Simulation summary

Calculations on the band of the bend of OH bonded to Si and Sn (one mode per cell) at the reacting site before the step Sn-O-H* + HfCl4 → Sn-O-HfCl3* + HCl (earlier: SnCl4 binds at O-H and loses Cl as HCl, then H2O replaces the grafted group's Cl with OH, releasing HCl (three times)) on α-cristobalite SiO2(101) with 4.9 single silanols per nm² (1.6 nm² cell) with r2SCAN+rVV10 (remark: not checked against measurements) yield an IR intensity per cell from the dynamic dipole normal to the surface of 2.7 km/mol.